According to r2SCAN, SrLuF5 (C2/c) has a mean distance from the Lu site to its 8 nearest neighbours of 2.233 Å.